[AM05] orthorhombic Ge5Sn (space group Cmmm, #65): calculated bandgap energy = 0.00 eV
[PBEsol0] C5H3I2N (space group Fmm2), at 3 GPa: calculated bandgap energy = 4.34 eV
[r2SCAN+rVV10] C2N4O4S3 (space group C2/c), -3% biaxial strain in the (001) plane: calculated bandgap energy = 1.77 eV
[WC] trigonal ScAl6BN8 (space group P3m1, #156): calculated bandgap energy = 2.76 eV
[DFT (PBEsol)] rhombohedral CrRuIrGa (space group R3m, #160): calculated bandgap energy = 0.00 eV
[HISS] trigonal FePb2C6As6 (space group P-31m, #162): calculated bandgap energy = 0.00 eV
[RS-DDH] Cl (space group Cmce), at 3 GPa: calculated bandgap energy = 4.85 eV
[r2SCAN+rVV10] rhombohedral Ge3Te4 (space group R-3m, #166), at 3 GPa: calculated bandgap energy = 0.00 eV
[HSE06@PBE] ZnAl2SnN4 (space group Pm), +2% biaxial strain in the (001) plane, other dimensions held: calculated bandgap energy = 2.02 eV
[HSE06+D3(BJ)] C3H6N10O3 (space group P1), at 4 GPa: calculated bandgap energy = 2.09 eV
[HSE06 hybrid DFT] GdVO4 (space group I41/amd), -0.8% uniaxial strain along [001]: calculated bandgap energy = 4.47 eV
[r2SCAN0] triclinic C12H36Cl12O6S6Tc3 (space group P-1, #2), at 3 GPa: calculated bandgap energy = 4.19 eV
[CAM-B3LYP] monoclinic Lu2ScAlO6 (space group C2/m, #12): calculated bandgap energy = 8.75 eV
[sX-LDA] trigonal Zr3S3Se2Te (space group P3m1, #156): calculated bandgap energy = 0.00 eV
[HSE06+D3] C5H4N2O3Te2 (space group P-1): calculated bandgap energy = 2.86 eV
[HSE06+D3(BJ)] monoclinic C4H9PO4S (space group Pc, #7), +3% uniaxial strain along [001]: calculated bandgap energy = 5.40 eV
[GW (G0W0@r2SCAN)] Cs2ReCl6 (space group Fm-3m): calculated bandgap energy = 3.88 eV
[DFT (PBEsol)] monoclinic BaBiO3 (space group C2/m, #12), +4.5% uniaxial strain along [001] (remark: doubtful: the gap is so narrow that the bands may be crossed or inverted): calculated bandgap energy = 0.04 eV
[HSE06 hybrid DFT] Mg3Cd5S8 (space group R3m): calculated bandgap energy = 2.67 eV
[HSE06 hybrid DFT] rhombohedral GaBAs2 (space group R3m, #160): calculated bandgap energy = 1.00 eV
[HSE06+D3] monoclinic C6H6O4 (space group P2_1, #4), at 2 GPa: calculated bandgap energy = 4.60 eV
[HSE06 hybrid DFT] tetragonal Cs2RbSbF6 (space group I4/m, #87): calculated bandgap energy = 5.30 eV
[HSE06 hybrid DFT] trigonal RbNaPb2Sb2 (space group P3m1, #156): calculated bandgap energy = 0.39 eV
[HSE06 hybrid DFT] monoclinic MnCoPd2Ni2 (space group P2/m, #10), -1.5% uniaxial strain along [010] (remark: doubtful: the cell isn't fully relaxed): calculated bandgap energy = 0.00 eV